formula; space group; case; functional; remark; electron affinity [eV]; expt.
zirconium orthosilicate; No. 141; (110) face, 4.7 Å slab; DFT-r2SCAN; -; 3.73; -
ZnSiCS; No. 160; (11-20) face, 9.9 Å slab; PBEsol+D3(BJ); -; 3.90; -
La4N2S3; Pnnm; (100) surface, 10.2 Å film; DFT (LDA); doubtful: the cells may differ in a second way, such as a distortion that only some of them made, so their differences needn't come from the stated change; 3.58; -
barium dihydride; No. 62; (010) face, 4.1 Å slab; DFT-PBEsol; -; 1.56; -
hexagonal lanthanum(III) oxide; -; (0001) face, 6.0 Å slab; DFT-r2SCAN; -; 1.33; La2O3 (P-3m1): electron affinity = 1.9 eV
Ge2S3Se; -; freestanding sheet; PBEsol+D3(BJ); doubtful; 5.93; -
Sb8TeS11; -; freestanding sheet; HSE06@PBE; doubtful; 3.92; -
PbSbO2Br; No. 107; (100) face, 5.9 Å slab; DFT-HSE06; -; 3.99; -
Pb3SnS2Se2; -; freestanding sheet; DFT-r2SCAN; doubtful; 2.64; -
SnGe2N4; No. 11; (010) face, 8.1 Å slab; DFT-PBEsol; -; 5.66; -
zinc blende tin monocarbide; No. 216; (110) face, 5.3 Å layer with hydrogen surface passivation; PBE+D3(BJ); -; 2.32; -
B1 zinc(II) oxide; -; (001) face, 4.3 Å slab; DFT-PBE; -; 4.33; ZnO (P63mc): electron affinity = 4.5 eV
In2PAs; I-42d; (110) surface, 6.4 Å film; DFT-PBE; -; 4.42; -
GeSiO4; P21; (001) surface, 14.1 Å film; DFT-PBEsol; -; 5.23; -
InBiI2Br4; No. 1; freestanding sheet, 1-layer slab; DFT (LDA); -; 4.55; -
hafnium disulphide; -; neutral Hf monovacancy in a sheet, 36 atoms per supercell; DFT-PBE; -; 5.07; -
clinoenstatite-type magnesium metagermanate; -; (001) face, 5.1 Å slab; DFT-PBE; -; 3.50; -
H-LaBO3; P21/m; (010) surface, 5.1 Å film; DFT-r2SCAN; -; 2.69; -
ZrSSe; No. 160; freestanding sheet, 1-layer slab; PBE+D3(BJ); doubtful; 5.68; -
TiZrPbSrO6; No. 82; (100) face, 5.7 Å slab; DFT-r2SCAN; -; 1.35; -
wurtzite InAs; P63mc; (10-10) surface, 14.9 Å film; HSE06+D3(BJ); -; 4.16; InAs (cubic, F-43m): electron affinity = 4.9 eV
InAlAsSb; P3m1; (11-20) surface, 8.7 Å film; DFT (LDA); -; 4.03; -
CrAuS2; No. 166; (11-20) face, 7.1 Å slab; DFT-HSE06; -; 4.68; -
gray antimony (Sb); -; (0001) face, 3.7 Å slab; PW91+SOC; -; 4.22; -
xenotime yttrium orthophosphate; -; (110) face, 9.7 Å slab; DFT-r2SCAN; -; 2.22; -
Al3B2P5; No. 44; (100) face, 3.6 Å slab; HSE06@PBE; -; 3.92; -
Sn2SSe; No. 26; freestanding sheet, 3 monolayers; DFT-PBE; doubtful; 3.79; -
CoF3; R-3c; (10-10) surface, 5.9 Å film; PBE+U; not the ground state; 6.52; -
Zn4SSe2Te; No. 156; (11-20) face, 10.0 Å slab; HSE06@PBE; -; 3.31; -
GeSb2Se4; No. 160; freestanding sheet, 1-layer slab; rev-vdW-DF2; doubtful; 4.97; -
In4Se3S; Cm; sheet, 2 layers; PBE+D3(BJ); doubtful; 4.66; -
2H-tungsten telluride; -; freestanding sheet, 2 monolayers; optB88-vdW; -; 3.89; -